Computed values

| Compound | Case | Functional | Remark | n-type Schottky barrier with polarisation pointing away from the interface [eV] | Φn (P pointing toward the interface) [eV] | Hole barrier Φh at the interface with negative bound polarization charge [eV] | φBp at the interface where P points from the film into the electrode [eV] |
|---|---|---|---|---|---|---|---|
| MFM capacitor at V = 0 (film: Pca21 Hf₀.₅Zr₀.₅O₂ (001), both electrodes: Mo (110)) | 8 cation planes thick, ordered alloy, bcc Mo strained to fit the film, single domain, polarization counted from cubic fluorite, with Sn in place of all the outermost cations at its top interface, polarized away from the top interface | RPBE on r²SCAN+rVV10 geometries | the same calculation in HSE06 missed its lab check; an interface reacted | 2.18 | 1.33 | 1.96 | 2.80 |